crystal & system & functional & remark & net s spin on the atom (in its PAW sphere) [electrons] & net p spin on the atom (in its PAW sphere) [electrons] & net d spin on the atom (in its PAW sphere) [electrons] \\
\hline
underdense amorphous InGaZnO4 of density 4.75 g/cm³ & In atom (neighbours O at 2.06, 2.14, 2.14, 2.17 and 2.26 Å; nearest metal Zn at 3.20 Å; 5.04 Å from the defect) at an O vacancy (charge +1; the missing O was bonded to 1 In, 1 Ga and 1 Zn; nearest metals In at 1.7 Å, Zn at 1.9 Å, Ga at 2.7 Å, Zn at 2.9 Å and Zn at 3.6 Å) & HSE06 on r2SCAN geometries & a learned potential made the glass; this form is never the stable one in HSE06 & 0.005 & 0.002 & 0.001 \\